Calculated properties

r²SCAN+rVV10 predicts that the removal of one surface atom as ZrCl4(g) on ZrN(100) surface carrying 14.3 adsorbed chlorine atoms per nm², with no adsorbates beforehand (surface unit cell of 0.84 nm²) (remark: not checked against measurements; a rebuilt layer, which a real surface needn't reach; an upper bound; its electronic state is in doubt; the slab may be too thin; this coverage is unstable against its neighbours, or a lower structure was missed) has an E_rem, lowest value among the sites found, any ligands sourced from the surface of 1.80 eV.

r²SCAN+rVV10 predicts that the removal of one surface atom as Mo(g) on initially bare Mo(211), after adsorbing 4.1 N per nm² (0.97 nm² cell) (remark: not checked against measurements; a rebuilt layer, which a real surface needn't reach; an upper bound; r2SCAN+rVV10's magnetism here may be an artefact) has an E_rem, lowest value among the sites found, any ligands sourced from the surface of 6.69 eV.

rev-vdW-DF2//r²SCAN+rVV10 predicts that the removal of one surface atom as SiF3(g) on dimer-reconstructed Si(100)-(2×1) surface, each dimer atom capped by one H, after uptake of 2.5 HF nm⁻² (surface unit cell of 1.18 nm²) (remark: not checked against measurements; a rebuilt layer, which a real surface needn't reach; an upper bound) has an E_rem, lowest value among the sites found, any ligands sourced from the surface of 3.23 eV.

rev-vdW-DF2//r²SCAN+rVV10 gives the removal of one surface atom as AlCl3(g) on previously adsorbate-free (10-10) face of AlN loaded with 9.7 HCl per square nanometer (surface unit cell of 0.93 nm²) (remark: not checked against measurements; a rebuilt layer, which a real surface needn't reach; an upper bound) an E_rem, lowest value among the sites found, any ligands sourced from the surface of 0.74 eV.

HSE06//r²SCAN+rVV10 gives the removal of one surface atom as GaBr3(g) on GaN(10-10), initially unterminated, after 2.0 N/nm² were exchanged for 3 Br each (surface unit cell of 0.99 nm²) (remark: not checked against measurements; an upper bound) an E_rem, lowest value among the sites found, any ligands sourced from the surface of 3.41 eV.

r²SCAN+rVV10 predicts that the removal of one surface atom as NH3(g) on initially bare cubic TaN(100), after adsorbing 10.4 H per nm² (0.77 nm² cell) (remark: not checked against measurements; a rebuilt layer, which a real surface needn't reach; an upper bound; r2SCAN+rVV10's magnetism here may be an artefact; the slab may be too thin; the starting surface has a lower form) has an E_rem, lowest value among the sites found, any ligands sourced from the surface of 3.08 eV.

rev-vdW-DF2//r²SCAN+rVV10 gives the removal of one surface atom as Ag(g) on initially bare Ag(111), after adsorbing 4.6 N per nm² (0.86 nm² cell) (remark: not checked against measurements; a rebuilt layer, which a real surface needn't reach; an upper bound; r2SCAN+rVV10's magnetism here may be an artefact) an E_rem, lowest value among the sites found, any ligands sourced from the surface of 2.30 eV.

RPBE//r²SCAN+rVV10 gives the removal of one surface atom as In(g) on initially bare InP(110), after adsorbing 2.7 N per nm² (1.47 nm² cell) (remark: not checked against measurements; a rebuilt layer, which a real surface needn't reach; an upper bound) an E_rem, lowest value among the sites found, any ligands sourced from the surface of 3.18 eV.

HSE06//r²SCAN+rVV10 predicts that the removal of one surface atom as GeCl2(g) on dimer-reconstructed Ge(100)-(2×1) surface, each dimer atom capped by one H, after uptake of 4.7 HCl nm⁻² (surface unit cell of 1.28 nm²) (remark: not checked against measurements; a rebuilt layer, which a real surface needn't reach; an upper bound) has an E_rem, lowest value among the sites found, any ligands sourced from the surface of 0.62 eV.

rev-vdW-DF2//r²SCAN+rVV10 gives the removal of one surface atom as GeO(g) on hydrogen-terminated (100) surface of Si0.5Ge0.5 in the 2×1 reconstruction, each dimer atom singly capped, following adsorption of 13.1 oxygen atoms per square nanometer (surface unit cell of 1.23 nm²) (remark: not checked against measurements; a rebuilt layer, which a real surface needn't reach; an upper bound; one random arrangement of the alloy) an E_rem, lowest value among the sites found, any ligands sourced from the surface of 3.02 eV.

RPBE//r²SCAN+rVV10 predicts that the removal of one surface atom as AsCl3(g) on In0.5Ga0.5As(110) surface carrying 12.3 adsorbed chlorine atoms per nm², with no adsorbates beforehand (surface unit cell of 1.46 nm²) (remark: not checked against measurements; a rebuilt layer, which a real surface needn't reach; an upper bound; the alloy is an ordered stand-in) has an E_rem, lowest value among the sites found, any ligands sourced from the surface of 1.29 eV.

rev-vdW-DF2//r²SCAN+rVV10 predicts that the removal of one surface atom as IrBr(g) on initially bare Ir(100), after adsorbing 10.2 Br per nm² (1.18 nm² cell) (remark: not checked against measurements; an upper bound) has an E_rem, lowest value among the sites found, any ligands sourced from the surface of 6.90 eV.